First-principles data

| formula | space group | case | method | result |
|---|---|---|---|---|
| Ti2VSi2Ge | Cmmm | - | LDA | electronic density of states near the Fermi level (within about 0.4 eV) 0.697 states/eV per atom |
| ZnNiGd | P31m | Ag replacing Ni (9-fold site), 1 of 9 replaced | r2SCAN | electronic density of states near the Fermi level (within about 0.4 eV) 0.642 states/eV per atom; spin polarization P close to the Fermi level 8.46 %; total magnetic moment per cell 66.72 μB; largest local magnetic moment (spin contribution) 6.904 μB |